Calculated properties

vdW-DF-C09 predicts that the (11-20) surface of CoPdNi2 (space group P-6m2) (3.8 Å film) has a work function Φ of 4.4 eV.

r2SCAN predicts that a tetragonal AgIn4(1 1 0) slab (space group I4/m, tetragonal) (thickness t = 4.9 Å) has a work function Φ of 4.3 eV.

r2SCAN+rVV10 gives a cubic HfPdAgIn(1 1 0) slab (space group F-43m, cubic) (thickness t = 7.0 Å) a work function Φ of 4.4 eV.

optB88-vdW gives a (100) film of Ni2AuGa (roughly 9 angstroms thick, using the ordered phase's crystallographic axes, outermost nickel atoms replaced by palladium) a work function Φ of 4.5 eV.

PBEsol predicts that the neutral Zr vacancy in a sheet of ZrVTe4 (calculated in a cell of 36 atoms) has a work function Φ of 4.9 eV.

PBEsol predicts that an orthorhombic Ba4AsSe2(0 1 0) slab (space group Cmcm, orthorhombic) (thickness t = 15.1 Å) has a work function Φ of 2.4 eV.

PBEsol predicts that a tetragonal CaHfIr(1 0 0) slab (space group P4/nmm, tetragonal) (thickness t = 11.2 Å) has a work function Φ of 3.4 eV.

HSE06 gives a tetragonal NbVB(0 0 1) slab (space group I4/mmm, tetragonal) (thickness t = 19.5 Å) a work function Φ of 3.4 eV.